Calculated properties

Within DFT-PBEsol, the band of the antisymmetric deformation of CH3 bonded to three Mo (mixed with the umbrella of CH3 bonded to three Mo; the lower in wavenumber of 2 such; one mode per cell) at the reacting site after the step GaMe3 → GaMe2* + Me* on Mo(110) (clean) (1.1 nm² cell) (remark: not checked against measurements; the product may have lower forms) is found to have a per-cell infrared absorption intensity for light polarized normal to the surface of 5.1 km/mol.
The complex formed by a Ti dopant on an In site and an In vacancy in bixbyite In₂O₃ (on the In site with 6 O neighbours at a mean 2.18 Å and the In site with 6 O neighbours at a mean 2.19 Å, net spin 2 μB at charge +2 and 1 μB at charge +1) was studied in DD-r²SCAN + one-dimensional multiphonon theory with HSE06 coupling (remark: the same atoms are lower as another defect; other routes probably dominate; such values missed their lab check badly, and real capture can be far faster), where its direct MPE electron capture cross section at 300 K (initial charge +2) equals 1.2e-17 cm².
isolated S adatom on an unsupported InSe monolayer was studied in rev-vdW-DF2 (remark: the same atoms are lower as another defect; such values missed their lab check), where its (+/0) level relative to the valence band maximum equals -0.21 eV, its (+/0) level's depth below the conduction band minimum equals 1.67 eV and its ε(+1/0) − E_vac equals -6.37 eV.
Within TASK, interstitial N atom in the vicinity of the SiO₂/Si₃N₄ interface (1.3 Å into the amorphous Si3N4 from interface 1, bonded to 1 N + 1 Si at charge +1, bonded to 1 N + 2 Si at charge -1) (remark: one site in one model; the glass itself may hold the carrier; the same calculation in HSE06 missed its lab check) is found to have a (+1/0) charge transition level above the VBM of amorphous Si₃N₄ of 0.16 eV.
the gas-phase proton-transfer reaction Al(C₂H₅)I₂ + HI → AlI₃ + C₂H₆ was studied in PBE0-D3(BJ)//ωB97X-D3(BJ) (remark: the same calculation in ωB97M-V missed its lab check on activation energies), where its enthalpy barrier at 298 K with respect to the free reactants on the singlet potential energy surface equals -1.5 kJ/mol.
Within DFT-HSE06, the complex formed by a Si vacancy and the H interstitial in beta-Si₃N₄ (net spin 0 μB at charge -1 and 1 μB at charge -2, in a metastable form at charge -2) (remark: a lower electronic state was found; one charge is never the lowest (negative U); one vibration describes it poorly; such values missed their lab check) is found to have a Huang-Rhys parameter for charge state -1, from the relaxed geometry of charge state -2 of 26, a ħω_eff, charge state q = -1, along the -1/-2 configuration coordinate of 93 meV, a Huang-Rhys parameter for charge state -2, from the relaxed geometry of charge state -1 of 89 and a ħω_eff, charge state q = -2, along the -1/-2 configuration coordinate of 33 meV.
Ga on Zr's site in monoclinic ZrO2 (space group P21/c) (net spin 1 μB at charge 0 and 0 μB at charge -1) was studied in HISS + one-dimensional multiphonon theory with HSE06 coupling (remark: the same atoms are lower as another defect; the carrier changes its orbital on the way; the host also self-traps holes; from an extrapolated curve; near or past the s-wave limit, so it only shows fast capture; such values missed their lab check badly, and real capture can be far faster), where its σp (direct multiphonon, 300 K, q = -1) equals 8.5e-13 cm².
A surface Ta atom (bonded to 10 Ta, and to Ru of the adsorbate; level with the adsorbate-free surface's top heavy atom; one of 2 alike) beside the adsorbed product of the step RuCp2 → Ru(C5H5)* + C5H5* on Ta(110) (clean surface) (coverage 0.81 per nm²) was studied in RPBE ΔSCF on r²SCAN+rVV10 geometries (remark: its lab check passed, but had no case like this; the product may have lower forms), where its Ta 4f7/2 binding energy (referenced to the Fermi level, calibrated to one measured line) equals 21.82 eV and its Ta 4f7/2 core-level shift with respect to the substrate line equals 0.25 eV.
Within DFT-PBEsol, indium- and fluorine-doped TiO₂ anatase (1 In in place of titanium and 1 F in place of oxygen in 16 formula units) (lowest arrangement found, stress-free, space group Pmm2) (remark: not checked against measurements) is found to have a calculated bandgap energy of 2.18 eV.
a perovskite-type BaTiO₃/BaSnO₃ superlattice with (110) interfaces (3 and 1 cation planes in turn, stress-free, space group Pmm2, pseudocubic axes a ≤ b) was studied in DFT-PBEsol (remark: not checked against measurements), where its mean Ti polar displacement along the a axis equals 0.000 Å, its polar displacement parallel to b averaged over titanium sites equals 0.000 Å and its avg. Ti polar shift ∥ c equals 0.172 Å.
one rhenium atom on an unsupported, defect-free monolayer of 1T-PtS₂ was studied in r²SCAN+rVV10 (remark: not checked against measurements; assumes that the spin changes freely; at its deepest site the atom has taken the place of one Pt, which it pushed off), where its activation energy for penetration of the sheet from its lowest-energy site equals 1.74 eV.
An In atom (bonded to 6 O at 2.11 to 2.36 Å) in a-In-Ga-O (cation ratio In:Ga = 2:1) (defect-free, quenched sample 4) was studied in r²SCAN with semicore states (remark: such values missed their lab check, which had only other elements; a learned potential made the glass), where its ¹¹⁵In quadrupolar coupling constant C_Q equals -109 MHz.
A surface O atom (bonded to 2 Hf, and to Hf of the adsorbate; 0.1 Å above the adsorbate-free surface's top heavy atom) beside intact adsorbed HfI4 on bare monoclinic HfO2(-111) (coverage 0.76 per nm²) was studied in r²SCAN+rVV10, where its d_min(O–Hf) equals 2.18 Å, its largest bond length d(O–Hf) equals 2.19 Å and its length of the O-Hf bond to the adsorbed species equals 1.98 Å.
gaseous BCl2(OSiH3) (name: dichloro(siloxy)borane) was studied in binary-encounter-Bethe (BEB) theory on G0W0 levels//ωB97X-D3(BJ) (remark: not checked against measurements), where its total electron impact ionisation cross-section at 100 eV equals 13.2 Å², its total electron impact ionisation cross-section at 200 eV equals 10.4 Å², its total electron impact ionisation cross-section at 500 eV equals 6.00 Å² and its total electron impact ionisation cross-section at 1000 eV equals 3.62 Å².
An In atom (bonded to 5 O; 3.66 Å from the defect) at an O vacancy holding two H (charge 0; as two H on metals; the missing O was bonded to 3 In and 1 Zn; nearest metals In at 2.1 Å, In at 2.1 Å, Zn at 2.3 Å, In at 2.5 Å and Zn at 2.9 Å) in amorphous oxide with a metal composition of In:Ga:Zn = 3:1:1 was studied in DFT-r2SCAN (remark: not checked against measurements; a learned potential made the glass; with the core hole its sign may differ), where its initial-state In 1s core-level binding energy shift relative to the In average in the defect-free film equals 0.32 eV and its defect-induced initial-state shift in the In 1s binding energy of the same atom equals -0.06 eV.
Within ωB97X-D3(BJ), the reactant-side complex (gas-phase ligand exchange, SiH₂F₂ + AlH₃ → SiH₃F + AlH₂F) (singlet) is found to have a d(Si–F) for the bond broken by the reaction of 1.67 Å, a Si-F Mayer bond order (bond broken by the reaction) of 0.82, a d(Al–H) for the bond broken by the reaction of 1.62 Å, an Al-H Mayer bond order (bond broken by the reaction) of 0.78, a Si–H distance (bond formed in the reaction) of 2.31 Å and a Si-H Mayer bond order (bond formed by the reaction) of 0.17.
Within LAK on r²SCAN geometries, heavily lead-doped GaAs (F-43m, 1.4×10²¹ dopant atoms/cm³ on 6.25% of the gallium sites) (periodic neutral impurities, r2SCAN lattice of the undoped host, spin-orbit coupling neglected) (remark: not checked against measurements; its carriers are neither clearly free nor bound; the conduction band edge is ill-defined) is found to have a dopant-induced energy shift of the lowest level arising from conduction-band-edge splitting in the majority-spin channel of -0.599 eV, a percentage spectral weight in the lowest-lying majority-spin level of the split conduction band bottom of 39 %, a doping-induced shift of the second-lowest sublevel of the split conduction band edge (majority spin) of 0.096 eV and a SW of the second-lowest conduction-band-edge sublevel, majority spin of 59 %.
The band of the C-H stretch of CH3 bonded to N (the highest in wavenumber of 3 such; 3 modes per cell) at the reacting site after the step Hf(NMe2)4 → Hf(NMe2)3* + NMe2* on pristine Ge(100) in the p(2×2) asymmetric-dimer structure (1.3 nm² cell) was studied in DFT-PBEsol (remark: not checked against measurements; another conformer than in r2SCAN+rVV10; the product may have lower forms), where its per-cell infrared absorption intensity for light polarized normal to the surface equals 47 km/mol.
Within r²SCAN+rVV10, the reaction GeH4(g) → GeH3* + H* (dissociative adsorption) at the two atoms of one dimer (bare As and bare As) on β phase of the clean GaAs(001)-c(4×4) surface (the dimer is the middle one of its block, 1.28 nm² cell) is found to have a TS distance between the Ge and As atoms that become bonded of 2.62 Å, a TS distance between the H and As atoms that become bonded of 1.76 Å, a d(Ge–H) at the TS (bond cleaved) of 2.05 Å and a lower limit of the transition-state imaginary frequency of 403 cm⁻¹.
diffusion of V_Ta along the (0001) twin interface in TaN (WC type) was studied in DFT-PBEsol (remark: not checked against measurements), where its point-defect segregation energy from bulk TaN (negative if exothermic) equals -1.10 eV.
the aqueous conversion of [Cu(C6H4O2)2]³⁻ (roughly seesaw, singlet, ligand bound by 4 phenolic O) to [Cu(C6H4O2)2]³⁻ (T-shaped, singlet, ligand bound by 3 phenolic O) (ligand, in any protonation state: catecholate) was studied in ωB97M-V/SMD//B3LYP-D4 with no outer waters (remark: not checked against measurements), where its standard Gibbs energy change (ΔG°, 25 °C) equals -1.5 kJ/mol.
Within r²SCAN ΔSCF on r²SCAN+rVV10 geometries, a surface Al atom (bonded to 3 N, and to N of the adsorbate; level with the adsorbate-free surface's top heavy atom) beside reacted SiH3(NMe2) (split into C2H8NSi (on Al and N) and H (on Al)) on bare AlN(10-10) (coverage 1.08 per nm²) (remark: its lab check passed, but had no case like this; its calibration, in a metal, may not carry over; other products may be lower) is found to have an EB(Al 2p3/2) (adsorbate-free surface E_vac = 0, calibrated to one experimental line) of 77.77 eV.
Within optB88-vdW//rev-vdW-DF2, CH₂NH₂(ads) → CH₂NH(ads) + H(ads) on Al-terminated NiAl(100) (remark: not checked against measurements) is found to have a reaction energy E_rxn, non-interacting separate adsorbates of -0.55 eV.
A surface Si atom (bonded to H and 2 Si, and to O of the adsorbate; 0.3 Å above the adsorbate-free surface's top heavy atom; one of 2 alike) beside reacted RuO4 (split into HO3Ru (with H from the slab, on Si) and O (on Si)) on H-terminated Si(110) (one H per top-layer Si atom) (coverage 0.80 per nm²) was studied in r²SCAN+rVV10 (remark: other products may be lower), where its Si-H bond distance equals 1.50 Å, its length of the shortest silicon–silicon bond equals 2.36 Å, its longest Si–Si bond length equals 2.38 Å and its length of the Si-O bond to the adsorbed species equals 1.68 Å.